First-principles data

Mn2VSbO6 (space group P1)
functional: r2SCAN+U
density: 5.47 g/cm³

Pt(IO$_3$)$_2$ (space group P-1)
functional: r2SCAN+D4
density: 6.58 g/cm³
energy above competing phases: 119 meV/atom

RbSbCl2F2 (space group P2/c)
functional: r2SCAN+rVV10
density: 3.63 g/cm³
energy above competing phases: 25 meV/atom
cohesive energy: 3.48 eV/atom

Hf$_3$Ta$_2$Ge$_3$C (space group I-42m)
functional: r2SCAN meta-GGA
density: 12.33 g/cm³
energy above competing phases: 308 meV/atom
cohesive energy: 6.53 eV/atom
states at Fermi level: 0.19 per eV per atom

NaSrBr3 (space group R-3)
functional: r2SCAN+rVV10
density: 3.50 g/cm³
energy above competing phases: 45 meV/atom
cohesive energy: 3.63 eV/atom

Sc$_3$MgRu$_2$ (space group P4/mmm)
functional: r2SCAN meta-GGA
density: 5.29 g/cm³
energy above competing phases: -21 meV/atom
cohesive energy: 4.89 eV/atom
states at Fermi level: 0.60 per eV per atom

NaCrF4 (space group P21/c)
functional: r2SCAN+U
density: 3.36 g/cm³
energy above competing phases: 10 meV/atom

NaFeCl4 (space group Cmc21)
functional: r2SCAN+U+rVV10
density: 2.59 g/cm³